compound & space group & system & functional & remark & result & experiment \\
\hline
rhombohedral TiS$_2$ & R3m & at the lattice parameters of TiSe$_2$ & HSE06+D3(BJ) & - & lowest optical phonon at the zone centre (negative if imaginary) 113.5 cm⁻¹ & - \\
rhombohedral CsRbHCl & R3m & -0.8% equibiaxial strain in (0001) & MS-PBEl & - & energy relative to the unstrained cell 0.332 meV/atom; mean in-plane stress, positive in tension -0.148 GPa & - \\
trigonal RbHgScF$_6$ & P312 & - & HSE & - & computed smallest direct gap 5.413 eV & - \\
monoclinic Ta$_2$Se$_3$ & P2$_1$/m & +1.2% equibiaxial strain in (100) & MACE-MPA-0 (machine-learned potential) & - & lowest optical phonon at the zone centre (negative if imaginary) 60.59 cm⁻¹ & - \\
moissanite-6H (SiC) & - & +0.5% equibiaxial strain in (10-10) & GFN1-xTB (tight binding) & - & computed smallest direct gap 2.948 eV & unstrained SiC (cubic, F-43m): smallest direct gap = 6.0 eV (300 K) \\
tetragonal VGa$_2$F$_4$ & I4/mmm & - & GGA-PBEsol & without LO-TO splitting & highest zone-center phonon 559 cm⁻¹ & - \\
tetragonal La$_5$LiS$_8$ & I-4 & - & r²SCAN & - & electron effective mass 0.71 electron masses & - \\
hexagonal La$_2$TeS & P6$_3$/mmc & - & r²SCAN & - & density 6.087 g/cm³; mean distance to the nearest neighbour 3.022 Å; lattice constant a 4.303 Å; lattice constant c 14.88 Å; mean distance from the La site to its 3 nearest neighbours 2.931 Å & - \\